Simulation summary

TaGeB in Cmcm, #63 by r²SCAN -> volumetric mass density 11.77 g/cm³, cohesion energy 6.32 eV atom⁻¹, DOS(E<sub>F</sub>) 0.137 per eV per atom
LaB<sub>2</sub>N<sub>3</sub> in P6<sub>3</sub>/mcm, #193 by PBE0 -> E<sub>g</sub>^PBE0 3.22 eV